Simulation summary

Task: estimate the HSE result for C interstitial near the nitrided SiO2/4H-SiC interface on the polar (0001) and (000-1) faces (1.8 Å into the amorphous SiO2 from interface 1, the Si face, (0001), of 4H-SiC against nitrided SiO2, bonded to 1 C + 1 H at charge +2, bonded to 1 C + 2 Si at charge -2) (remark: one site in one model; shallow levels aren't counted; its rebonding leaves an atom further out short of a bond; the defect moves or rebonds away from this site).
Answer: stable charge state at the VBM of 4H-SiC 2 e and thermodynamically stable charge state with the Fermi level at the 4H-SiC CBM 0.00 e